Calculated properties

Q: What does rev-vdW-DF2 give for the dissociation step *Ru(CH₃)Cl₃ → *RuCl₃ + *CH₃ on the (0001) facet of Ru (remark: this method puts whole depositions too far uphill)?
A: The ΔE of reaction with adsorbates at infinite separation is 0.05 eV.